Simulation summary

## Si (space group Ia-3), -2% biaxial strain in the (001) plane
spline MEAM (force field) results
energy difference ΔE with respect to the unstrained lattice: 11.79 meV per atom
direction-averaged in-plane stress σip (positive for tension): -5.327 GPa

## monoclinic strontium ruthenium mercury oxide (Sr2RuHgO6) (space group C2/m, #12)
r²SCAN results
remark: without LO-TO splitting
highest Γ-point phonon frequency: 659 cm^-1

## hexagonal intermetallic NbNiCuAl (space group P-6m2, #187)
r²SCAN results
bulk resistivity at room temperature: 59 μΩ cm

## TaNbP2 (space group Pmm2), +1.5% biaxial strain in the (010) plane
HSE12s results
N(E) within ~0.2 eV of EF: 0.086 states/eV per atom
energy difference ΔE with respect to the unstrained lattice: 7.609 meV per atom
direction-averaged in-plane stress σip (positive for tension): 5.213 GPa

## monoclinic intermetallic Ti4TaWAl6 (space group C2/m, #12)
PBEsol results
isotropic aggregate VP: 5.948 km/s
speed of sound (shear waves, polycrystal): 3.178 km/s
Debye temperature from elastic constants: 422.5 K

## tetragonal cesium copper sulfide (CsCu4S3) (space group P4/mmm, #123)
optB88-vdW results
computed bandgap: 0.0 eV

## MgBi2F8 (space group C2/m)
SevenNet-l3i5 (machine-learned potential) results
minimum optical phonon frequency ω_min at the Γ point (imaginary modes negative): 72.15 cm^-1

## hexagonal vanadium selenide (VSe) (space group P-6m2, #187)
PBEsol results
Debye temperature from elastic constants: 499.2 K

## MgHfSiO5 (space group Cc)
vdW-DF-C09 results
computed bandgap: 4.3 eV

## trigonal intermetallic ZrHfMo (space group P3m1, #156)
PBEsol results
compression modulus: 139 GPa

## monoclinic Ag2CO3 (space group P21/m, #11), -1.5% (010) biaxial strain
PET-OMat-S+D3(BJ) (machine-learned potential) results
remark: without LO-TO splitting
highest Γ-point phonon frequency: 1485 cm^-1

## MnP-type GePt (space group Pnma, #62), ε_biax = +1.5% in the (100) plane, all other strains zero
PBEsol results
minimum optical phonon frequency ω_min at the Γ point (imaginary modes negative): 39.78 cm^-1

## Zn2Ga3AlO8 (space group R-3m)
WC results
remark: doubtful: it includes the strain energy of another functional's geometry
E_form: -2.2 eV/atom

## monoclinic intermetallic Mo2WRu3Ni6 (space group C2/m, #12), -1.2% (001) biaxial strain
r²SCAN results
N(E) within ~0.4 eV of EF: 0.818 states/eV per atom
energy difference ΔE with respect to the unstrained lattice: 6.466 meV per atom
direction-averaged in-plane stress σip (positive for tension): -7.071 GPa

## monoclinic AgCNO (space group P21/m, #11)
LDA results
computed direct gap Eg,dir: 3.359 eV

## Ti3Sn2S5Se5 (space group P3m1)
r2SCAN+D3(BJ) results
E_form: -1.0 eV/atom